* thallium bismuth cadmium telluride TlBiCdTe3 (space group R3m): HSE06 calculated bandgap energy 0.98 eV
* BaBeNH (space group Pmc21): PBE0 calculated bandgap energy 1.48 eV
* lithium zirconium nitride (space group P-3m1): HSE06 calculated bandgap energy 2.82 eV
* rock-salt lanthanum antimonide (space group Fm-3m): HSE06 calculated bandgap energy 0.00 eV [measured: band gap = 0 eV (NaCl type, a metal, no gap)]
* LiMgAlH6 (space group P-31c): HSE06 calculated bandgap energy 4.50 eV
* rubidium indium hydride RbInH4 (space group I4_1/a): HSE06 calculated bandgap energy 5.14 eV
* RbGd2SbS2 (space group P6_3/mmc): PBE calculated bandgap energy 0.37 eV
* cesium thallium bromide CsTl3Br4 (space group R-3m): HSE06 calculated bandgap energy 3.54 eV
* Si2O3Cl2 (space group I2_13): r²SCAN calculated bandgap energy 6.47 eV
* CsKAgSb (space group Pnma): HSE06 calculated bandgap energy 1.45 eV
* potassium lithium iodide KLiI2 (space group I-42d): HSE06 calculated bandgap energy 4.42 eV
* CsReBr2Cl2 (space group C2/c): r2SCAN+rVV10 calculated bandgap energy 2.13 eV
* manganese selenide (space group P6_3/mmc): PBE calculated bandgap energy 0.00 eV [measured: MnSe (NaCl type, Fm-3m): band gap = 2.5 eV]
* tantalum iridium boride Ta2Ir7B (space group Cm): PBE calculated bandgap energy 0.00 eV
* sodium lithium aluminum fluoride NaLi2AlF6 (space group P2_1), ISPIN = 1: r2SCAN+rVV10 calculated bandgap energy 9.01 eV
* silver copper fluoride AgCuF3 (space group C2/c): r²SCAN calculated bandgap energy 1.31 eV
* cesium rubidium thallium selenide CsRb2TlSe2 (space group Pmn2_1): HSE06 calculated bandgap energy 2.15 eV
* SrGeIrO6 (space group P312): r²SCAN calculated bandgap energy 0.62 eV
* strontium iron gold oxide Sr2FeAuO6 (space group C2/m): r2SCAN+U calculated bandgap energy 0.99 eV
* TiPtAl intermetallic (space group P-62m): r²SCAN calculated bandgap energy 0.00 eV
* zinc aluminum zirconium nitride ZnAl3ZrN5 (space group R3m): HSE06 calculated bandgap energy 3.19 eV
* KRh2O4 (space group Pm): r²SCAN calculated bandgap energy 0.00 eV
* radium barium iodide Ra2BaI6 (space group P-3m1): DD-RSH-CAM with spin-orbit coupling calculated bandgap energy 5.71 eV
* Th2Pd2In intermetallic (space group P4/mbm): r²SCAN calculated bandgap energy 0.00 eV
* NiFeO(PO4) (space group C2/c): PBE+U calculated bandgap energy 1.69 eV
* thallium tin sulfide Tl2Sn2S3 (space group C2/c): HSE06 calculated bandgap energy 1.10 eV
* K2HgSiTe4 (space group I-42m): HSE06 calculated bandgap energy 1.56 eV
* Tl2SnCl6 (space group Fm-3m): DD-r2SCANH with spin-orbit coupling calculated bandgap energy 4.56 eV
* rubidium samarium oxide RbSmO2 (space group R-3m): HSE06 (remark: 4f levels left out) calculated bandgap energy 4.94 eV
* Cs3IO5 (space group Cmcm): r²SCAN calculated bandgap energy 2.80 eV
* manganese cobalt boride Mn3Co3B2 (space group Pmmm): r²SCAN calculated bandgap energy 0.00 eV
* Tl2HgSe4 (space group Cmc21): r2SCAN+rVV10 calculated bandgap energy 0.34 eV